When the (30-32)[1-210] symmetric tilt grain boundary in hcp Zr is calculated with r2SCAN (remark: not checked against measurements), the perfect-crystal cleavage energy for the planes of the boundary is 3.48 J/m2.
We ran r2SCAN on the FCC Ag symmetric tilt grain boundary (Σ33, rotation axis [1-10], GB plane (225)) (remark: not checked against measurements) and found that its perfect-crystal cleavage energy for the planes of the boundary is 2.12 J/m2.